Calculated properties

r2SCAN+rVV10 predicts that Sn3PbO8 in C2/c has a density of 7.85 g/cm³, an energy above competing phases of 13 meV/atom and a cohesive energy of 4.73 eV/atom.
DFT (r2SCAN) predicts that Sc4Hf8Ta4C15 in R-3m has a density of 10.75 g/cm³, an energy above competing phases of 0 meV/atom, a cohesive energy of 7.82 eV/atom and a states at Fermi level of 0.14 per eV per atom.
r2SCAN+rVV10 gives CdCaO2 in Fd-3m a density of 5.80 g/cm³, an energy above competing phases of 3 meV/atom and a cohesive energy of 4.62 eV/atom.
DFT (r2SCAN) predicts that Al2PdNi5 in P4/mmm has a density of 8.13 g/cm³, an energy above competing phases of 35 meV/atom, a cohesive energy of 4.76 eV/atom and a states at Fermi level of 0.48 per eV per atom.
r2SCAN+rVV10 predicts that In2O3 in Pna21 has a density of 6.90 g/cm³, an energy above competing phases of 86 meV/atom and a cohesive energy of 4.59 eV/atom. In experiments on In2O3 (bcc, Ia-3), the density is 7.18 g/cm³. In experiments on In2O3 (cubic, Ia-3), the cohesive energy is 4.4626 eV per atom (0 K).
r2SCAN+rVV10 gives Sn2Ru8Fe2Ti5Si3 in I4/mmm a density of 9.02 g/cm³, an energy above competing phases of 41 meV/atom, a cohesive energy of 6.20 eV/atom and a states at Fermi level of 0.08 per eV per atom.
DFT (r2SCAN) gives SrBi4Ti4O15 in Cmc21 a density of 7.34 g/cm³, an energy above competing phases of 3 meV/atom and a cohesive energy of 5.54 eV/atom. Experiment gives SrBi4Ti4O15 (Cmc21) a density of 7.4456 g/cm³ (orthorhombic, four-layer bismuth layer structure, ceramic, X-ray density, X-ray diffraction).
DFT (r2SCAN) gives Ti4Au4N3 in P-6m2 a density of 11.76 g/cm³, an energy above competing phases of 38 meV/atom, a cohesive energy of 5.41 eV/atom and a states at Fermi level of 0.36 per eV per atom.
r2SCAN+rVV10 predicts that BaSr3In2O6Cl2 in Pm has a density of 5.21 g/cm³, an energy above competing phases of 211 meV/atom and a cohesive energy of 4.83 eV/atom.
r2SCAN+rVV10 predicts that AlSc3Te4Se2 in I41/amd has a density of 4.90 g/cm³, an energy above competing phases of 57 meV/atom and a cohesive energy of 4.50 eV/atom.
B3LYP gives Cd7BeSi8As12P4 in P1 a density of 4.49 g/cm³ and an energy above competing phases of 39 meV/atom.
DFT (r2SCAN) predicts that Mg3CaO4 in R-3m has a density of 3.54 g/cm³, an energy above competing phases of 74 meV/atom and a cohesive energy of 5.28 eV/atom.
r2SCAN+U predicts that VCuO4 in Pbcn has a density of 4.26 g/cm³ and an energy above competing phases of 129 meV/atom.
DFT (r2SCAN) predicts that Ir4OsMnRe2 in Pmma has a density of 20.40 g/cm³, an energy above competing phases of 41 meV/atom, a cohesive energy of 7.12 eV/atom and a states at Fermi level of 0.66 per eV per atom.
r2SCAN+U gives VO in Pmmn a density of 5.55 g/cm³ and an energy above competing phases of -13 meV/atom. Measurements on VO (rock-salt, Fm-3m) find a density of 5.758 g/cm³ (287 K).
DFT (r2SCAN) gives ZnCu2SiS4 in Cmcm a density of 3.83 g/cm³, an energy above competing phases of 57 meV/atom and a cohesive energy of 3.84 eV/atom. Experiment gives ZnCu2SiS4 (wurtz-stannite, Pmn21) a density of 3.968 g/cm³ (300 K, X-ray).
r2SCAN+U gives V4AlMg2LiO8 in I-42d a density of 4.54 g/cm³ and an energy above competing phases of 32 meV/atom.
DFT (r2SCAN) gives Al3VZr2 in R-3m a density of 4.86 g/cm³, an energy above competing phases of -28 meV/atom, a cohesive energy of 5.00 eV/atom and a states at Fermi level of 0.22 per eV per atom.
r2SCAN+rVV10 gives PtPdSr2O6 in P21/m a density of 7.04 g/cm³ and a cohesive energy of 4.88 eV/atom.
r2SCAN+rVV10 gives Rh4Pt3Se13 in P1 a density of 8.38 g/cm³, a cohesive energy of 4.25 eV/atom and a states at Fermi level of 0.353 per eV per atom.
r2SCAN+U predicts that Mo15FeMg8O32 in R-3m has a density of 5.43 g/cm³ and an energy above competing phases of 4 meV/atom.
DFT (r2SCAN) gives MoNb8TiCu8Li2Cs20Te40 in C2 a density of 4.65 g/cm³, an energy above competing phases of 15 meV/atom and a cohesive energy of 3.37 eV/atom.
r2SCAN+rVV10 predicts that Pr3SbSe3 in R3c has a density of 6.83 g/cm³ and an energy above competing phases of 24 meV/atom.
DFT (r2SCAN) predicts that Hf2BN in R-3m has a density of 12.79 g/cm³, an energy above competing phases of 38 meV/atom, a cohesive energy of 7.29 eV/atom and a states at Fermi level of 0.24 per eV per atom.
DFT (r2SCAN) gives Cr2O5Te in P-1 a density of 5.20 g/cm³, an energy above competing phases of 58 meV/atom and a cohesive energy of 4.79 eV/atom.
DFT (r2SCAN) predicts that Ga2Ni5C in Cmmm has a density of 8.49 g/cm³, an energy above competing phases of 118 meV/atom, a cohesive energy of 4.71 eV/atom and a states at Fermi level of 0.60 per eV per atom.
DFT (r2SCAN) predicts that La2AcNi6B6C3 in Immm has a density of 7.45 g/cm³, an energy above competing phases of 30 meV/atom, a cohesive energy of 5.95 eV/atom and a states at Fermi level of 0.35 per eV per atom.
DFT (r2SCAN) gives Lu16O23 in P1 a density of 9.46 g/cm³, an energy above competing phases of 14 meV/atom and a cohesive energy of 7.23 eV/atom.
DFT (r2SCAN) predicts that Cu2KPS4 in Pmn21 has a density of 2.89 g/cm³, an energy above competing phases of 65 meV/atom and a cohesive energy of 3.56 eV/atom.
r2SCAN+rVV10 predicts that Co3BiC9O9 in P63mc has a density of 3.03 g/cm³, an energy above competing phases of 351 meV/atom and a cohesive energy of 5.75 eV/atom.
DFT (r2SCAN) predicts that Ti8Hf3AgS16 in P-3m1 has a density of 4.85 g/cm³, an energy above competing phases of 137 meV/atom, a cohesive energy of 5.32 eV/atom and a states at Fermi level of 0.37 per eV per atom.
r2SCAN+rVV10 gives Hg2AgYCa2O6 in P21/m a density of 6.60 g/cm³ and a cohesive energy of 4.67 eV/atom.